First-principles data

With DFT-LDA, we obtain for wurtzite GaN with Sc on 25% of the cation sites ((0001) film at +1% biaxial strain, one quasi-random Ga36Sc12N48 cell, lowest unconstrained path found for polarization reversal in 48 formula units) (remark: not checked against measurements) a polarization switching barrier of 90.1 meV per formula unit.
With r2SCAN+rVV10, we obtain for wurtzite GaN with Zn on 8.33% of the cation sites and O on 8.33% of the anion sites (stress-free, one quasi-random Ga44Zn4N44O4 cell, lowest unconstrained path found for polarization reversal in 48 formula units) (remark: not checked against measurements) a polarization switching barrier of 113.0 meV per formula unit.
Calculations on defective WZ Al0.83Sc0.17N ([V_cation] = 4.17% of cation sites, [V_N] = 4.17% of N sites, mutually compensating) (stress-free, one quasi-random Al38Sc8N46 cell, uniform polarization reversal through the layered hexagonal structure) with r2SCAN meta-GGA (remark: not checked against measurements) yield a polarization switching barrier of 90.6 meV per formula unit and an E_reversed − E_initial (dopants fixed in place) of 0.9 meV per formula unit.
Calculations on Sr-substituted polar orthorhombic HfO2 with Sr on 3.12% of cation sites and 1.56% of the O sites vacant to compensate it ((001) film at -1% biaxial strain, one quasi-random Hf31SrO63 cell, uniform polarization reversal with oxygen crossing the cation planes, through Pbcm) with r2SCAN meta-GGA (remark: not checked against measurements) yield a polarization switching barrier of 168.2 meV per formula unit, an E_reversed − E_initial (dopants fixed in place) of -0.1 meV per formula unit and a P_s = ΔP/2 along the c axis of 66.2 μC cm⁻².
With DFT (PBEsol), we obtain for Gd-substituted polar orthorhombic Hf0.5Zr0.5O2 with Gd on 6.25% of cation sites and 1.56% of the O sites vacant to compensate it ((111) film at +3% biaxial strain, one quasi-random Hf15Zr15Gd2O63 cell, uniform polarization reversal with oxygen crossing the cation planes, through Pbcm) (remark: not checked against measurements) a polarization switching barrier of 165.3 meV per formula unit, an E_reversed − E_initial (dopants fixed in place) of -5.5 meV per formula unit and a P_s = ΔP/2 along the c axis of 74.0 μC cm⁻².
Calculations on Al-substituted polar orthorhombic HfO2 with Al on 6.25% of cation sites and 1.56% of the O sites vacant to compensate it ((001) film at -1% biaxial strain, one quasi-random Hf30Al2O63 cell, uniform polarization reversal through the tetragonal structure) with r2SCAN meta-GGA (remark: not checked against measurements; the tetragonal structure is distorted) yield a polarization switching barrier of 63.9 meV per formula unit, an E_reversed − E_initial (dopants fixed in place) of 38.8 meV per formula unit and a P_s = ΔP/2 along the c axis of 46.9 μC cm⁻².
With DFT-LDA, we obtain for Sc- and F-doped o-Hf0.5Zr0.5O2 (Pca2₁), Sc on 6.25% of cation sites and F on 3.12% of anion sites (stress-free, one quasi-random Hf15Zr15Sc2O62F2 cell, uniform polarization reversal with oxygen crossing the cation planes, through Pbcm) (remark: not checked against measurements) a polarization switching barrier of 141.2 meV per formula unit, an E_reversed − E_initial (dopants fixed in place) of 1.0 meV per formula unit and a P_s = ΔP/2 along the c axis of 65.2 μC cm⁻².
With DFT (PBEsol), we obtain for layer-ordered wurtzite AlN with Y on 16.7% of cation sites, filling one basal plane after the next adjacent one (stress-free, Al40Y8N48 cell, uniform polarization reversal through the layered hexagonal structure) (remark: not checked against measurements) a polarization switching barrier of 194.4 meV per formula unit and an E_reversed − E_initial (dopants fixed in place) of -0.1 meV per formula unit.
With HSE06 on r2SCAN+rVV10 geometries, we obtain for polar orthorhombic (Pca21) Hf0.5Zr0.5O2 with Al on 12.5% of the cation sites, Ce on 6.25% of the cation sites and compensating vacancies on 3.12% of the O sites (stress-free, one quasi-random Hf13Zr13Al4Ce2O62 cell, uniform polarization reversal with oxygen crossing the cation planes, through Pbcm) (remark: not checked against measurements) a polarization switching barrier of 195.4 meV per formula unit.
With r2SCAN meta-GGA, we obtain for (Ca, Ta)-codoped w-GaN with Ca on 25% and Ta on 12.5% of cation sites (stress-free, one quasi-random Ga30Ca12Ta6N48 cell, lowest unconstrained path found for polarization reversal in 48 formula units) (remark: not checked against measurements) a polarization switching barrier of 52.2 meV per formula unit.
Calculations on polar orthorhombic (Pca21) Hf0.5Zr0.5O2 with Ca on 3.12% of the cation sites and compensating vacancies on 1.56% of the O sites ((111) film at +2% biaxial strain, one quasi-random Zr16Hf15CaO63 cell, uniform polarization reversal through the tetragonal structure) with r2SCAN meta-GGA (remark: not checked against measurements; the tetragonal structure is no minimum here, so the path may pass by others) yield a polarization switching barrier of 31.8 meV per formula unit, an E_reversed − E_initial (dopants fixed in place) of 8.0 meV per formula unit and a P_s = ΔP/2 along the c axis of 41.2 μC cm⁻².
Calculations on polar o-HfO2 co-doped on the cation sublattice with Y (6.25%) and Nb (6.25%) (stress-free, one quasi-random Hf28Y2Nb2O64 cell, uniform polarization reversal with oxygen crossing the cation planes, through Pbcm) with HSE06 on r2SCAN+rVV10 geometries (remark: not checked against measurements) yield a polarization switching barrier of 185.7 meV per formula unit.
With DFT (PBEsol), we obtain for wurtzite GaN:Sc with 50% cation substitution and Sc columns running along the c axis (stress-free, Ga24Sc24N48 cell, uniform polarization reversal through the layered hexagonal structure) (remark: not checked against measurements) a polarization switching barrier of 69.1 meV per formula unit and an E_reversed − E_initial (dopants fixed in place) of -0.1 meV per formula unit.
With r2SCAN+rVV10, we obtain for polar orthorhombic (Pca21) ZrO2 with Gd on 6.25% of the cation sites and compensating vacancies on 1.56% of the O sites ((001) film at -1% biaxial strain, one quasi-random Zr30Gd2O63 cell, uniform polarization reversal through the tetragonal structure) (remark: not checked against measurements) a polarization switching barrier of 28.7 meV per formula unit, an E_reversed − E_initial (dopants fixed in place) of 18.3 meV per formula unit and a P_s = ΔP/2 along the c axis of 50.1 μC cm⁻².
With HSE06 on r2SCAN+rVV10 geometries, we obtain for polar orthorhombic (Pca21) ZrO2 with Nd on 6.25% of the cation sites and compensating vacancies on 1.56% of the O sites (stress-free, one quasi-random Zr30Nd2O63 cell, uniform polarization reversal with the polar and spacer layers swapping roles) (remark: not checked against measurements) a polarization switching barrier of 32.9 meV per formula unit.
Calculations on wurtzite Al0.67Sc0.33N with La on 8.33% of the cation sites ((0001) film at -1% biaxial strain, one quasi-random Al28Sc16La4N48 cell, lowest unconstrained path found for polarization reversal in 48 formula units) with DFT (PBEsol) (remark: not checked against measurements) yield a polarization switching barrier of 59.5 meV per formula unit.
With HSE06 on r2SCAN+rVV10 geometries, we obtain for wurtzite AlN with B on 16.7% of the cation sites (stress-free, one quasi-random Al40B8N48 cell, lowest unconstrained path found for polarization reversal in 48 formula units) (remark: not checked against measurements) a polarization switching barrier of 77.7 meV per formula unit.
Calculations on polar orthorhombic (Pca21) HfO2 with Ce on 6.25% of the cation sites ((001) film at -3% biaxial strain, one quasi-random Hf30Ce2O64 cell, uniform polarization reversal through the tetragonal structure) with r2SCAN+rVV10 (remark: not checked against measurements) yield a polarization switching barrier of 76.4 meV per formula unit, an E_reversed − E_initial (dopants fixed in place) of 3.6 meV per formula unit and a P_s = ΔP/2 along the c axis of 60.4 μC cm⁻².
Calculations on Sc-substituted polar orthorhombic Hf0.5Zr0.5O2 with Sc on 6.25% of cation sites and 1.56% of the O sites vacant to compensate it ((001) film at -1% biaxial strain, one quasi-random Hf15Zr15Sc2O63 cell, uniform polarization reversal with oxygen crossing the cation planes, through Pbcm) with DFT (PBEsol) (remark: not checked against measurements) yield a polarization switching barrier of 147.4 meV per formula unit, an E_reversed − E_initial (dopants fixed in place) of 2.2 meV per formula unit and a P_s = ΔP/2 along the c axis of 66.1 μC cm⁻².
Calculations on polar orthorhombic (Pca21) Hf0.5Zr0.5O2 with Sb on 12.5% of the cation sites and compensating vacancies on 3.12% of the O sites (stress-free, one quasi-random Hf14Zr14Sb4O62 cell, uniform polarization reversal through the tetragonal structure) with r2SCAN meta-GGA (remark: not checked against measurements) yield a polarization switching barrier of 51.0 meV per formula unit, an E_reversed − E_initial (dopants fixed in place) of 26.7 meV per formula unit and a P_s = ΔP/2 along the c axis of 34.8 μC cm⁻².
Calculations on polar o-phase (Pca21) Hf0.25Zr0.75O2 containing uncompensated O vacancies at a site concentration of 6.25% (stress-free, one quasi-random Zr24Hf8O60 cell, uniform polarization reversal with oxygen crossing the cation planes, through Pbcm) with DFT-LDA (remark: not checked against measurements) yield a polarization switching barrier of 94.7 meV per formula unit, an E_reversed − E_initial (dopants fixed in place) of 11.0 meV per formula unit and a P_s = ΔP/2 along the c axis of 61.8 μC cm⁻².
Calculations on erbium-doped wurtzite GaN (8.33% of cation sites) (stress-free, one quasi-random Ga44Er4N48 cell, uniform polarization reversal through the layered hexagonal structure) with r2SCAN+rVV10 (remark: not checked against measurements) yield a polarization switching barrier of 417.1 meV per formula unit, an E_reversed − E_initial (dopants fixed in place) of 0.2 meV per formula unit and a P_s = ΔP/2 along the c axis of 127.8 μC cm⁻².
Calculations on polar orthorhombic ZrO2 (space group Pca2_1) with compensating V_O on 1.56% of O sites and Y on 6.25% of cation sites, the dopants filling adjacent cation planes normal to the b axis in turn (stress-free, Zr30Y2O63 cell, uniform polarization reversal through the tetragonal structure) with DFT (PBEsol) (remark: not checked against measurements) yield a polarization switching barrier of 24.8 meV per formula unit and an E_reversed − E_initial (dopants fixed in place) of 4.4 meV per formula unit.
With DFT-LDA, we obtain for layer-ordered wurtzite GaN with Sc on 33.3% of cation sites, filling one basal plane after the next adjacent one (stress-free, Ga32Sc16N48 cell, lowest unconstrained path found for polarization reversal in 48 formula units) (remark: not checked against measurements) a polarization switching barrier of 76.8 meV per formula unit.
Calculations on wurtzite AlN with B on 2.08% of the cation sites (stress-free, one quasi-random Al47BN48 cell, lowest unconstrained path found for polarization reversal in 48 formula units) with r2SCAN meta-GGA (remark: not checked against measurements) yield a polarization switching barrier of 85.7 meV per formula unit.
Calculations on wurtzite AlN:B with 25% cation substitution and B columns running along the c axis (stress-free, Al36B12N48 cell, uniform polarization reversal through the layered hexagonal structure) with HSE06 on r2SCAN+rVV10 geometries (remark: not checked against measurements) yield a polarization switching barrier of 474.0 meV per formula unit.
With DFT-LDA, we obtain for polar orthorhombic (Pca21) Hf0.5Zr0.5O2 with Si on 6.25% of the cation sites ((001) film at -3% biaxial strain, one quasi-random Hf15Zr15Si2O64 cell, uniform polarization reversal with the polar and spacer layers swapping roles) (remark: not checked against measurements) a polarization switching barrier of 55.4 meV per formula unit, an E_reversed − E_initial (dopants fixed in place) of 2.6 meV per formula unit and a P_s = ΔP/2 along the c axis of 57.8 μC cm⁻².
Calculations on boron-doped wurtzite GaN (16.7% of cation sites) ((0001) film at 0% biaxial strain, one quasi-random Ga40B8N48 cell, lowest unconstrained path found for polarization reversal in 48 formula units) with r2SCAN meta-GGA (remark: not checked against measurements) yield a polarization switching barrier of 104.2 meV per formula unit.
Calculations on polar orthorhombic (Pca2_1) HfO2, Zr on 75% of cation sites, dopants filling adjacent cation planes in turn, planes normal to the polar phase's c axis (stress-free, Zr24Hf8O64 cell, uniform polarization reversal through the tetragonal structure) with HSE06 on r2SCAN+rVV10 geometries (remark: not checked against measurements) yield a polarization switching barrier of 50.0 meV per formula unit.
With r2SCAN meta-GGA, we obtain for Sc- and F-doped o-HfO2 (Pca2₁), Sc on 12.5% of cation sites and F on 6.25% of anion sites (stress-free, one quasi-random Hf28Sc4O60F4 cell, lowest unconstrained path found for polarization reversal in 32 formula units) (remark: not checked against measurements) a polarization switching barrier of 52.5 meV per formula unit.
With DFT (PBEsol), we obtain for polar orthorhombic (Pca21) HfO2 with Si on 3.12% of the cation sites (stress-free, one quasi-random Hf31SiO64 cell, uniform polarization reversal with the polar and spacer layers swapping roles) (remark: not checked against measurements; another path to the same state is lower) a polarization switching barrier of 62.7 meV per formula unit.
Calculations on scandium-doped wurtzite AlN (41.7% of cation sites) ((0001) film at -1% biaxial strain, one quasi-random Al28Sc20N48 cell, uniform polarization reversal through the layered hexagonal structure) with DFT (PBEsol) (remark: not checked against measurements) yield a polarization switching barrier of 183.0 meV per formula unit and an E_reversed − E_initial (dopants fixed in place) of -2.4 meV per formula unit.